Simulation summary

Formula	System	Method	Remark	0/-1 CTL referenced to the VBM of amorphous HfO2 [eV]
interstitial O near the interface of amorphous HfO2 on amorphous Al2O3	3.2 Å into the amorphous HfO2 from interface 2, bonded to 1 Al + 1 Hf + 1 O at charge +2, bonded to 1 Al + 2 Hf at charge -2	TASK	one site in one model; a metastable level in HSE06; the same calculation in HSE06 missed its lab check	1.16